At the transition-state theory with Eckart tunneling on PBE0-D3(BJ)//ωB97X-D3(BJ) level, the metathesis reaction BCl3 + Al(C2H5)3 → BCl2CH2CH3 + Al(C2H5)2Cl in the gas phase (remark: not checked against measurements; overstated, as the saddle lies below the reactants) shows a base-10 logarithm of the limiting high-pressure rate constant k∞ in cm³ molecule⁻¹ s⁻¹ at 100 °C of -14.9, a base-10 logarithm of the limiting high-pressure rate constant k∞ in cm³ molecule⁻¹ s⁻¹ at 200 °C of -14.9, a base-10 logarithm of the limiting high-pressure rate constant k∞ in cm³ molecule⁻¹ s⁻¹ at 300 °C of -14.9 and a base-10 logarithm of the limiting high-pressure rate constant k∞ in cm³ molecule⁻¹ s⁻¹ at 400 °C of -14.9.
At the transition-state theory with Eckart tunneling on PW6B95-D3(BJ)//ωB97X-D3(BJ) level, the silylation channel of the gas-phase TaF5 + Si2Cl6 reaction leading to Ta(SiCl3)F4 + SiCl3F (remark: not checked against measurements) shows a base-10 logarithm of the limiting high-pressure rate constant k∞ in cm³ molecule⁻¹ s⁻¹ at 100 °C of -31.4, a base-10 logarithm of the limiting high-pressure rate constant k∞ in cm³ molecule⁻¹ s⁻¹ at 200 °C of -28.0, a base-10 logarithm of the limiting high-pressure rate constant k∞ in cm³ molecule⁻¹ s⁻¹ at 300 °C of -25.8 and a base-10 logarithm of the limiting high-pressure rate constant k∞ in cm³ molecule⁻¹ s⁻¹ at 400 °C of -24.2.
At the transition-state theory with Eckart tunneling on CCSD(T)//ωB97X-D3(BJ) level, ZrF4 + HCl → ZrClF3 + HF (gas-phase protonolysis) (remark: the same calculation in ωB97M-V missed its lab check on rates; its basis overbinds saddles with such heavy atoms, so the barrier is probably too low) shows a base-10 logarithm of the limiting high-pressure rate constant k∞ in cm³ molecule⁻¹ s⁻¹ at 100 °C of -15.0, a base-10 logarithm of the limiting high-pressure rate constant k∞ in cm³ molecule⁻¹ s⁻¹ at 200 °C of -14.5, a base-10 logarithm of the limiting high-pressure rate constant k∞ in cm³ molecule⁻¹ s⁻¹ at 300 °C of -14.1 and a base-10 logarithm of the limiting high-pressure rate constant k∞ in cm³ molecule⁻¹ s⁻¹ at 400 °C of -13.8.
According to transition-state theory with Eckart tunneling on ωB97M-V//ωB97X-D3(BJ), B(CH3)3 + HCl → BCl(CH3)2 + CH4 (gas-phase protonolysis) (remark: this method missed its lab check on rates) has a base-10 logarithm of the limiting high-pressure rate constant k∞ in cm³ molecule⁻¹ s⁻¹ at 100 °C of -24.9, a base-10 logarithm of the limiting high-pressure rate constant k∞ in cm³ molecule⁻¹ s⁻¹ at 200 °C of -22.4, a base-10 logarithm of the limiting high-pressure rate constant k∞ in cm³ molecule⁻¹ s⁻¹ at 300 °C of -20.8 and a base-10 logarithm of the limiting high-pressure rate constant k∞ in cm³ molecule⁻¹ s⁻¹ at 400 °C of -19.6.
According to transition-state theory with Eckart tunneling on PBE0-D3(BJ)//ωB97X-D3(BJ), the gas-phase ligand exchange TaF5 + SiH2Cl2 → TaClF4 + SiH2ClF (remark: not checked against measurements) has a base-10 logarithm of the limiting high-pressure rate constant k∞ in cm³ molecule⁻¹ s⁻¹ at 100 °C of -20.2, a base-10 logarithm of the limiting high-pressure rate constant k∞ in cm³ molecule⁻¹ s⁻¹ at 200 °C of -19.0, a base-10 logarithm of the limiting high-pressure rate constant k∞ in cm³ molecule⁻¹ s⁻¹ at 300 °C of -18.2 and a base-10 logarithm of the limiting high-pressure rate constant k∞ in cm³ molecule⁻¹ s⁻¹ at 400 °C of -17.6.
According to transition-state theory with Eckart tunneling on PBE0-D3(BJ)//ωB97X-D3(BJ), the gas-phase ligand exchange MoO2Cl2 + SiH2Cl2 → MoH(O)2Cl + SiHCl3 (remark: not checked against measurements) has a base-10 logarithm of the limiting high-pressure rate constant k∞ in cm³ molecule⁻¹ s⁻¹ at 100 °C of -28.2, a base-10 logarithm of the limiting high-pressure rate constant k∞ in cm³ molecule⁻¹ s⁻¹ at 200 °C of -25.4, a base-10 logarithm of the limiting high-pressure rate constant k∞ in cm³ molecule⁻¹ s⁻¹ at 300 °C of -23.6 and a base-10 logarithm of the limiting high-pressure rate constant k∞ in cm³ molecule⁻¹ s⁻¹ at 400 °C of -22.3.
At the transition-state theory with Eckart tunneling on r²SCAN-D4//ωB97X-D3(BJ) level, the gas-phase protolysis RhF6 + N2H4 → Rh(NH2NH)F5 + HF (remark: the same calculation in ωB97M-V missed its lab check on rates; in ωB97M-V at 300 °C it's limited by collisions, so only an upper bound; overstated, as the saddle lies below the reactants) shows a base-10 logarithm of the limiting high-pressure rate constant k∞ in cm³ molecule⁻¹ s⁻¹ at 100 °C of -9.4, a base-10 logarithm of the limiting high-pressure rate constant k∞ in cm³ molecule⁻¹ s⁻¹ at 200 °C of -9.3, a base-10 logarithm of the limiting high-pressure rate constant k∞ in cm³ molecule⁻¹ s⁻¹ at 300 °C of -9.3 and a base-10 logarithm of the limiting high-pressure rate constant k∞ in cm³ molecule⁻¹ s⁻¹ at 400 °C of -9.3.
According to transition-state theory with Eckart tunneling on ωB97M-V//ωB97X-D3(BJ), SiCl(CH3)3 + CH3OH → Si(CH3)3(OCH3) + HCl (gas-phase protonolysis) (remark: this method missed its lab check on rates) has a base-10 logarithm of the limiting high-pressure rate constant k∞ in cm³ molecule⁻¹ s⁻¹ at 100 °C of -27.7, a base-10 logarithm of the limiting high-pressure rate constant k∞ in cm³ molecule⁻¹ s⁻¹ at 200 °C of -24.9, a base-10 logarithm of the limiting high-pressure rate constant k∞ in cm³ molecule⁻¹ s⁻¹ at 300 °C of -23.1 and a base-10 logarithm of the limiting high-pressure rate constant k∞ in cm³ molecule⁻¹ s⁻¹ at 400 °C of -21.8.